Computed values

surface reaction CH<sub>3</sub>C(C)C(CH<sub>3</sub>)O_ads → CH<sub>3</sub>C(C)C(CH<sub>2</sub>)O_ads + H_ads on single-crystal Ru(0001) by optB88-vdW//rev-vdW-DF2 (remark: not checked against measurements) => reaction energy (each species adsorbed separately) -0.11 eV
an adlayer of atomic Cl on Al/Ni-terminated NiAl(110), 0.94 nm² cell by r2SCAN+rVV10//rev-vdW-DF2 (remark: not checked against measurements) => mean formation energy per adsorbate (1.1 per nm², against Cl2(g)) -2.14 eV, mean formation energy per adsorbate (6.4 per nm², against Cl2(g)) -2.22 eV, mean formation energy per adsorbate (8.5 per nm², against Cl2(g)) -2.25 eV, mean formation energy per adsorbate (9.6 per nm², against Cl2(g)) -2.13 eV, mean formation energy per adsorbate (10.7 per nm², against Cl2(g)) -1.95 eV, mean formation energy per adsorbate (12.8 per nm², against Cl2(g)) -1.55 eV
baddeleyite-type hafnium(IV) oxide, interstitial H paired with interstitial N (H<sub>i</sub>–N<sub>i</sub>), charge +2, atom: O with 1 N at 1.44 Å and 3 Hf at 2.21 to 2.39 Å, 1.4 Å from the defect by PBEsol ΔSCF on r2SCAN geometries (remark: such values missed their lab check) => core-level O 1s binding-energy shift (relative to the same site in the perfect crystal) 3.15 eV, core-level O 1s binding-energy shift (relative to the mean over O's sites in the perfect crystal) 2.92 eV
a-In–Ga–Zn–O with cation ratio In:Ga:Zn = 5:1:6, Zn atom (bonded to 4 O; 3.02 Å from the defect) at interstitial H (charge -1; as H on metal; nearest metals Zn at 1.7 Å, Zn at 1.7 Å, Ga at 2.8 Å, Zn at 3.0 Å and In at 3.1 Å) by LAK on r2SCAN geometries (remark: such values missed their lab check; a learned potential made the glass; usually not the lowest form at this charge) => quadrupole coupling C_Q of ⁶⁷Zn 34.8 MHz